| compound | system | functional | remark | isotropic ²⁹Si hyperfine coupling a [MHz] | axial ²⁹Si hyperfine coupling b (A∥ = a + 2b) [MHz] |
|---|---|---|---|---|---|
| Si | tellurium-vacancy pair (Te_Si–v_Si), charge +1, spin 1/2, about Cs symmetry, nucleus: Si with 4 Si at 2.35 to 2.36 Å, 5.91 Å from the atom with the most spin, mean of 2 alike | r2SCAN on HSE06 geometries | the isotropic part lacks core polarization | -12.4 | -2.02 |